Task: estimate the rev-vdW-DF2 result for Pd$_{2}$Se$_{3}$ (#63).
Answer: onset of strong absorption (10 per μm) 1.012 eV, reflectance at 589 nm 45.91 %, refractive index at 589 nm 3.726, extinction coefficient at 589 nm 2.284, refractive index at 193 nm 1.466 and extinction coefficient at 193 nm 1.550

Q: What does PET-OMAD-S (machine-learned potential) give for C15 ScNi$_{2}$ (+1% uniaxial deformation along [001])?
A: The energy relative to the unstrained cell is 0.570 meV/atom and the uniaxial stress, positive in tension is 1.390 GPa.

Task: estimate the hybrid DFT (HSE06) result for Hf$_{4}$GaS$_{8}$ (#216) (remark: without LO-TO splitting).
Answer: top optical phonon 342 cm-1

Q: What does DFT (LDA) give for HfPtCuIn (#216)?
A: The energy of formation is -0.6 eV/atom.

Q: What does DFT (r2SCAN) give for ZrAgF$_{6}$ (#225)?
A: The volume is 19 Å³/atom.

Q: What does DFT (PBEsol) give for HfRh$_{5}$ (#65) (-0.5% (001) biaxial strain)?
A: The volume is 14 Å³/atom.

Task: estimate the rVV10 result for NbTiMoSe$_{6}$ (#156).
Answer: density 5.922 g/cm³, mean distance to the nearest neighbour 2.602 Å, lattice constant a 3.465 Å, lattice constant c 19.16 Å and mean distance from the Se site to its 3 nearest neighbours 2.603 Å

Q: What does DFT (PBEsol) give for MoCu (#166)?
A: The density of states within about 0.2 eV of the Fermi level is 0.724 states/eV per atom, the mean Fermi velocity is 5.840 10⁵ m/s and the energy relative to the Pmma structure is 107.2 meV/atom.

Task: estimate the DFT (PBEsol) result for CsSrBi (P4/nmm) (at 2 GPa).
Answer: computed band gap 1.0 eV

Task: estimate the DFT (r2SCAN) result for Cr$_{2}$W$_{5}$ (#12) (-2.4% (010) biaxial strain).
Answer: longest distance from W to its first shell of neighbours 3.152 Å and strain normal to the (010) plane 1.922 %

Task: estimate the r²SCAN+D3(BJ) result for SiH$_{4}$ (#217) (under biaxial strain of -2.4% in the (111) plane, other dimensions fixed) (remark: doubtful).
Answer: mean electron mass 0.81 m_e

Task: estimate the DFT (PBEsol) result for Mg3SnGe5P6 (Cm).
Answer: volume 19 Å³/atom

Q: What does hybrid DFT (HSE06) give for KO (#64) (-0.75% uniaxial deformation along [100])?
A: The computed smallest direct gap is 4.122 eV, the hole mass (harmonic mean over directions) is 3.989 m_e, the energy relative to the unstrained cell is 0.240 meV/atom and the uniaxial stress, positive in tension is -0.425 GPa.

Q: What does DFT (PBEsol) give for Sc$_{2}$Te$_{2}$Se (#71) (remark: without LO-TO splitting)?
A: The top optical phonon is 259 cm-1.

Task: estimate the DFT (PBEsol) result for GaIn$_{3}$P$_{2}$Sb$_{2}$ (#38) (remark: without LO-TO splitting).
Answer: top optical phonon 288 cm-1

Q: What does PET-OMat-S (machine-learned potential) give for Hg3Zn2S2Te3 (Imm2)?
A: The volume is 30 Å³/atom.